Within DFT-PBEsol, fluorite-type LuH2 [Fm-3m] is found to have an elastic-constant Debye temperature TD of 395.2 K. Experiment gives it a Debye temperature of 361 K.
Within DFT-PBEsol, RhRuZn₂ [Fm-3m] is found to have an elastic-constant Debye temperature TD of 369.3 K.
Within DFT-r2SCAN, δ-WN [P-6m2] is found to have an elastic-constant Debye temperature TD of 523.2 K.
Within DFT-PBEsol, CoCuAl₂ [P4/mmm] is found to have an elastic-constant Debye temperature TD of 499.1 K.
Within DFT-PBE, Li₂TaSbO₆ [R3] is found to have an elastic-constant Debye temperature TD of 592.4 K.
Within PET-OMat-S (machine-learned potential), CSi₉ [Cm] is found to have an elastic-constant Debye temperature TD of 651.9 K.
fcc scandium dihydride was studied in DFT-PBEsol, where its elastic-constant Debye temperature TD equals 775.4 K.
YBi₂O₄Cl [P4/mmm] was studied in DFT-PBEsol, where its elastic-constant Debye temperature TD equals 297.2 K.